DFT results

- beta-Ga2O3 (space group C2/m), F on O's site next to Zn on Ga's site, charge +1, spin 1/2, on the Ga site with 4 O at a mean 1.84 Å and the O site with 3 Ga at a mean 1.91 Å, about C1 symmetry, nucleus: Zn with 3 O at 1.86 to 1.96 Å and 1 F at 2.02 Å, part of the defect, 1.96 Å from the atom with the most spin: DD-PBE0 on HSE06 geometries (remark: the sign means little, as η is near 1) ⁶⁷Zn quadrupolar coupling constant CQ 31.8 MHz
- B1 MgO, Zn-for-Mg substitution (ZnMg), charge +1, spin 1/2, about D2h symmetry, nucleus: Zn with 6 O at 2.02 to 2.13 Å, part of the defect, 2.02 Å from the atom with the most spin: r2SCAN on HSE06 geometries (remark: the sign means little, as η is near 1) ⁶⁷Zn quadrupolar coupling constant CQ -18.1 MHz
- tetragonal rutile O₂Sn, Zn-for-Sn substitution (ZnSn), charge 0, spin 1, about C2v symmetry, nucleus: Zn with 4 O at 1.98 to 2.08 Å, part of the defect, 2.32 Å from the atom with the most spin: HSE06 (remark: a lower, rearranged state exists) ⁶⁷Zn quadrupolar coupling constant CQ 18.7 MHz, electric field gradient asymmetry parameter 0.36, Voronoi spin population of the atom -0.006 electrons, s-orbital spin population in the atom's PAW sphere -0.002 electrons, site-projected net spin of p character (PAW sphere) -0.004 electrons
- bixbyite In₂O₃, Mg-Zn pair (MgIn–ZnIn), charge -1, spin 1/2, on the In site with 6 O at a mean 2.18 Å and the In site with 6 O at a mean 2.19 Å, about C1 symmetry, nucleus: Zn with 5 O at 2.01 to 2.24 Å, part of the defect, 2.67 Å from the atom with the most spin: r2SCAN on HSE06 geometries (remark: this charge is never the stable one) ⁶⁷Zn quadrupolar coupling constant CQ 17.3 MHz, Voronoi spin population of the atom 0.007 electrons